cubic Cu in Fm-3m, cubic, Si_Cu-O_i pair, 108-atom host supercell; r²SCAN (remark: not checked against measurements; only an order of magnitude, with no vibrational entropy); log10 of the equilibrium association constant K = [XY]/([X][Y]) in dilute solution at 100 °C (pair and free-solute concentrations per host atom) 9.5; log10 of the equilibrium association constant K = [XY]/([X][Y]) in dilute solution at 400 °C (pair and free-solute concentrations per host atom) 5.6
cubic Mo in Im-3m, cubic, Al_Mo-N_i pair, 108-atom host supercell; PBEsol on rescaled r2SCAN geometries (remark: not checked against measurements; the interaction reaches far, so further shells and periodic images may matter; only an order of magnitude, with no vibrational entropy); log10 of the equilibrium association constant K = [XY]/([X][Y]) in dilute solution at 100 °C (pair and free-solute concentrations per host atom) 9.0; log10 of the equilibrium association constant K = [XY]/([X][Y]) in dilute solution at 400 °C (pair and free-solute concentrations per host atom) 5.1
tetragonal CuAl2 in I4/mcm, tetragonal, O_i–O_i defect pair, θ-phase supercell with 96 lattice sites; r²SCAN (remark: not checked against measurements; only an order of magnitude, with no vibrational entropy); log10 of the equilibrium association constant K = [XY]/([X][Y]) in dilute solution at 100 °C (pair and free-solute concentrations per host atom) 5.6; log10 of the equilibrium association constant K = [XY]/([X][Y]) in dilute solution at 400 °C (pair and free-solute concentrations per host atom) 3.3
Ru in P63/mmc, Al-Al pair (Al on Ru's site), 96-site supercell; RPBE on rescaled r2SCAN geometries (remark: not checked against measurements; the interaction reaches far, so further shells and periodic images may matter; only an order of magnitude, with no vibrational entropy); log10 of the equilibrium association constant K = [XY]/([X][Y]) in dilute solution at 100 °C (pair and free-solute concentrations per host atom) 2.0; log10 of the equilibrium association constant K = [XY]/([X][Y]) in dilute solution at 400 °C (pair and free-solute concentrations per host atom) 1.5